Simulation summary

Formula & Case & Functional & Remark & Result \\
\hline
HCOOH* → CHOH* + O* on Ir(111) precovered with 7.8 CO/nm² & slab cell with a surface area of 1.03 nm² & rev-vdW-DF2 & not checked against measurements; the layer rearranges into a higher form than its reference, and a lower one may exist & reaction energy at infinite separation of the adsorbed species 0.71 eV \\
Al(CH2CHCH2)I* dissociation to AlI* + CH2CHCH2* on NiAl(100)-Al & - & r²SCAN+rVV10//rev-vdW-DF2 & this method puts whole depositions too far uphill & reaction energy at infinite separation of the adsorbed species -0.79 eV \\
dissociation of adsorbed AlHI into AlH* and I* on Al-terminated Ni2Al3(10-11) & - & RPBE//rev-vdW-DF2 & this method puts whole depositions too far uphill & reaction energy at infinite separation of the adsorbed species -0.32 eV \\
adsorbate-free Rh(111) & reaction ZnEt* → Zn* + Et* (further dissociation; following ZnEt2 → ZnEt* + Et*; the grafted Zn is bonded to three Rh of the surface), in-plane supercell area 0.99 nm² & rev-vdW-DF2//r²SCAN+rVV10 & not checked against measurements; its electronic state is in doubt; r2SCAN+rVV10's magnetism here may be an artefact & energy of reaction 0.13 eV; reaction energy to the product, at the best site found -0.03 eV \\
elementary step SiH2I* → SiHI* + H* at the Co/Si-terminated (110) surface of CoSi2 & - & rev-vdW-DF2 & not checked against measurements & reaction energy at infinite separation of the adsorbed species 0.00 eV \\
reaction Ti(CH3)2(Cp)* → Ti(CH3)(Cp)* + CH3* on Si/Ti-terminated C54-TiSi2(131) (axes a < b < c) & - & optB88-vdW//rev-vdW-DF2 & this method puts whole depositions too far uphill & reaction energy at infinite separation of the adsorbed species -0.48 eV \\
SiO2(101) (α-cristobalite, 4.9 single silanols/nm²) & reaction O-H* + O-Sn(NMe2)3* → (O)2Sn(NMe2)2* + HNMe2 (later ligand exchange; following O-H* + Sn(NMe2)4 → O-Sn(NMe2)3* + HNMe2; the grafted Sn is bonded to one O of the surface), A_cell = 1.63 nm² & HSE06-D3(BJ)//r²SCAN+rVV10 & not checked against measurements & energy of reaction including desorption of the gaseous product 0.04 eV; energy of reaction to the separated products at the best site found -0.09 eV; reaction energy to the adsorbed products, before desorption -0.07 eV; energy required to desorb the gaseous product 0.12 eV \\
amorphous hydrogenated silicon-rich nitride (SiN:H) with 13 atomic percent hydrogen (simulation cell Si52N56H16) & reaction Si-H + HCl → Si-Cl + H2 of one molecule with one Si-H bond, arithmetic mean across 3 typical bonds & r²SCAN on r²SCAN+rVV10 geometries & the same calculation in r2SCAN+rVV10 missed its lab check on reaction energies; the glass is a bond-switching model; many such bonds gave no path & reaction energy (relative to the gas-phase molecule and pristine glass, by-product in the gas phase, negative if exothermic) -0.27 eV \\
the reaction CH2CCHCCH2* → CH2CCCCH2* + H* on Sc/Si-terminated ScSi(010) (axes c < a < b) & - & optB88-vdW//rev-vdW-DF2 & not checked against measurements & reaction energy at infinite separation of the adsorbed species -0.02 eV \\
hydroxylated bixbyite In2O3(111), with 3.4 bridging OH per nm² & reaction OH* + HCOOH → O2CH* + H2O (surface group's replacement), 1.78 nm² cell & RPBE//r²SCAN+rVV10 & not checked against measurements; the product isn't quite the equation's & energy of reaction between isolated reactants and isolated products -0.44 eV; E(adsorbed products) − E(separated reactants), before desorption -0.50 eV; ΔE_des of the gaseous product 0.06 eV \\
SiH2Cl2(ads) → SiHCl2(ads) + H(ads) on acac-precovered (2.6 nm⁻²) Co/Si-terminated CoSi(100) & 1.56 nm² cell, acac: acetylacetonate & optB88-vdW//rev-vdW-DF2 & not checked against measurements; it may split as it lands & reaction energy at infinite separation of the adsorbed species -0.70 eV \\
clean InP(110) & etch step (*P)2(*PBr)InBr → the surface without it + InBr(g) (InBr leaving; once the site has reacted with 1 Br2), 1.47 nm² slab cell & r²SCAN+rVV10 & not checked against measurements & ΔE_rxn including desorption of the products 2.83 eV \\
the reaction Ti(CH3)2Cp2* → Ti(CH3)Cp2* + CH3* on Si/Ti-terminated Ti5Si3(0001) & - & RPBE//rev-vdW-DF2 & this method puts whole depositions too far uphill; the program warned about an electronic state; an adsorbate's ring lies on the surface, and has nearly left its metal & reaction energy at infinite separation of the adsorbed species -1.80 eV \\
the reaction Co(CH3N(CH3)CH2CHN(CH3)CH3)Cl* → CoCl* + CH3N(CH3)CH2CHN(CH3)CH3* on Co(0001) & - & RPBE//rev-vdW-DF2 & this method puts whole depositions too far uphill & reaction energy at infinite separation of the adsorbed species -0.01 eV \\
Si(100)-(2×1) surface with every surface dimer terminated by one F per atom & etch step (*Ge)2(*SiF)SiF + F(g) → (*Ge)(*SiF)SiF2 + *Ge• (F• breaking the Si-Ge back bond, from the Si side; Ge in place of two of the site's Si neighbours), 1.18 nm² slab cell & r²SCAN+rVV10 & not checked against measurements; its electronic state is in doubt & reaction energy relative to the separated reactants -3.91 eV \\
surface reaction WF6(ads) + AlH3(ads) → WF5(ads) + AlH3F(ads) on W(110) & - & RPBE//rev-vdW-DF2 & this method puts whole depositions too far uphill; an adsorbed state has a lower form, perhaps behind a barrier & reaction energy at infinite separation of the adsorbed species -2.58 eV \\